Calculated properties

According to a dielectric-dependent hybrid + spin-orbit coupling, the junction between β-Al₀.₂₅In₀.₂₅Ga₁.₅O₃ and β-Ga₁.₂₅Al₀.₇₅O₃ (substrate: β-Ga₂O₃(001)) has an electron barrier from the first layer into the second of 0.641 eV, a calculated first layer's gap of 5.04 eV and a calculated second layer's gap of 5.71 eV.

According to HSE06 + spin-orbit coupling, In0.4375Al0.5625As0.5Sb0.5/InAs on InAs(001) has an electron barrier from the first layer into the second of -0.966 eV, a hole barrier from the first layer into the second of 0.115 eV, a calculated first layer's gap of 1.15 eV and a calculated second layer's gap of 0.300 eV.

According to HSE06 + spin-orbit coupling, the junction between In₀.₁₈₇₅Al₀.₁₂₅Ga₀.₆₈₇₅As and In₀.₇₅Al₀.₁₈₇₅Ga₀.₀₆₂₅As (substrate: In₀.₂₅Al₀.₇₅As(001)) has an electron barrier from the first layer into the second of -0.215 eV, a hole barrier from the first layer into the second of -0.0907 eV, a calculated first layer's gap of 1.09 eV and a calculated second layer's gap of 0.785 eV.

According to a dielectric-dependent hybrid + spin-orbit coupling, LaAl0.75Sc0.25O3/Ba0.5Sr0.5TiO3 on SrTiO3(001) (remark: this method failed a lab check: barrier for electrons) has an electron barrier from the first layer into the second of -2.54 eV.

At the HSE06 + spin-orbit coupling level, the junction between Al₀.₈₁₂₅In₀.₁₈₇₅As and Al₀.₈₁₂₅In₀.₁₈₇₅P (substrate: GaAs(001)) shows an electron barrier from the first layer into the second of -0.299 eV, a hole barrier from the first layer into the second of 0.489 eV, a calculated first layer's gap of 1.85 eV and a calculated second layer's gap of 2.04 eV.

At the HSE06 + spin-orbit coupling level, In0.375Ga0.625As/Al0.0625Ga0.9375As on GaAs(001) shows an electron barrier from the first layer into the second of 0.362 eV, a hole barrier from the first layer into the second of 0.188 eV, a calculated first layer's gap of 0.823 eV and a calculated second layer's gap of 1.37 eV.

According to HSE06 + spin-orbit coupling, the junction between Ga₀.₄₃₇₅Al₀.₅₆₂₅N and GaN (substrate: Al₀.₂₅Ga₀.₇₅N(10−10)) has an electron barrier from the first layer into the second of -0.567 eV, a calculated first layer's gap of 4.29 eV and a calculated second layer's gap of 3.31 eV.

According to a dielectric-dependent hybrid + spin-orbit coupling, the junction between β-Ga₀.₇₅Al₁.₂₅O₃ and β-In₀.₅Al₀.₅GaO₃ (substrate: β-Ga₂O₃(010)) has an electron barrier from the first layer into the second of -1.38 eV, a calculated first layer's gap of 6.37 eV and a calculated second layer's gap of 4.69 eV.

According to HSE06 + spin-orbit coupling, the junction between MgSe and MgS (substrate: Zn₀.₄₃₇₅Mg₀.₅₆₂₅Se(001)) has an electron barrier from the first layer into the second of 0.135 eV, a hole barrier from the first layer into the second of 0.665 eV, a calculated first layer's gap of 3.54 eV and a calculated second layer's gap of 4.34 eV.

At the HSE06 + spin-orbit coupling level, the junction between AlN and Ga₀.₇₅In₀.₂₅N (substrate: GaN(0001)) shows an electron barrier from the first layer into the second of -2.02 eV, a calculated first layer's gap of 5.08 eV and a calculated second layer's gap of 2.30 eV.

At the HSE06 + spin-orbit coupling level, the junction between Al₀.₂₅In₀.₇₅As and In₀.₅Al₀.₄₃₇₅Ga₀.₀₆₂₅As₀.₈₇₅Sb₀.₁₂₅ (substrate: In₀.₈₇₅Al₀.₁₂₅As(001)) shows an electron barrier from the first layer into the second of 0.235 eV, a hole barrier from the first layer into the second of -0.0867 eV, a calculated first layer's gap of 0.766 eV and a calculated second layer's gap of 0.914 eV.

According to HSE06 + spin-orbit coupling, the junction between In₀.₈₇₅Al₀.₁₂₅As₀.₅P₀.₅ and Al₀.₁₂₅In₀.₈₇₅P (substrate: InP(110)) has an electron barrier from the first layer into the second of 0.155 eV, a hole barrier from the first layer into the second of 0.265 eV, a calculated first layer's gap of 1.12 eV and a calculated second layer's gap of 1.54 eV.